DFT results

## (010) Cu₂GeSe₃ surface (Cc, monoclinic), 17.9 Å slab
PBE results
ionization energy: 4.78 eV

## SnSi3 (P3m1), (11-20) surface, 12.2 Å film, hydrogen-capped
LDA results
ionization energy: 4.55 eV

## (112̄0) ordered Hg₀.₅Zn₀.₅S surface (P3m1, trigonal), 4.0 Å slab
rev-vdW-DF2 results
ionization energy: 6.25 eV

## BSb, Al substituting for B in a sheet, 1 in 16
PW91 results
remark: doubtful
ionization energy: 4.65 eV

## PbSnSTe (R3m), (11-20) surface, 6.5 Å film
HSE06 results
ionization energy: 4.56 eV

## zinc-blende AlAs (F-43m), (110) surface, 10.1 Å film
HSE06@PBE results
ionization energy: 5.73 eV
expt.: AlAs (F-43m): ionisation energy 6 eV

## (112̄0) ordered AlAs₀.₅Sb₀.₅ surface (R3m, rhombohedral), 10.5 Å slab
PBE results
ionization energy: 4.96 eV

## Si5GeP6, sheet
r2SCAN results
remark: doubtful: the result may have an error that comes from the set-up or the analysis
ionization energy: 6.05 eV

## Sc2TiSiO7 (Cm), (010) surface, 13.0 Å film
PBEsol results
ionization energy: 6.29 eV

## AlBNP (P3m1), (11-20) surface, 9.5 Å film
PBEsol results
ionization energy: 5.05 eV

## (112̄0) CuCaP surface (P6₃/mmc, hexagonal), 6.1 Å slab
SCAN results
ionization energy: 4.27 eV

## CaH₄CdO₄, V_H (q = 0) (site 1 of 2) in a sheet, 20-atom simulation cell
PBE results
remark: doubtful
ionization energy: 4.86 eV

## (101̄0) wurtzite MgSe surface, 11.0 Å slab
PBEsol results
ionization energy: 6.26 eV

## (112̄0) Zn₂Ca₂S₃Se surface (P3m1, trigonal), 6.3 Å slab
PBE results
ionization energy: 5.21 eV

## ScInN2, (010) film, about 9 Å thick, with Y for the outermost Sc
LAK results
ionization energy: 3.59 eV

## (112̄0) ordered ZnSe₀.₅Te₀.₅ surface (R3m, rhombohedral), 6.3 Å slab
HSE06@PBE results
ionization energy: 6.02 eV